Compound  System  Theory  Root-mean-square radius of the orbital emptied on vertical ionisation [angstrom]
gaseous MgCp(SiMe3)  name: (cyclopentadienyl)(trimethylsilyl)magnesium  ωB97M-V//ωB97X-D3(BJ)  1.9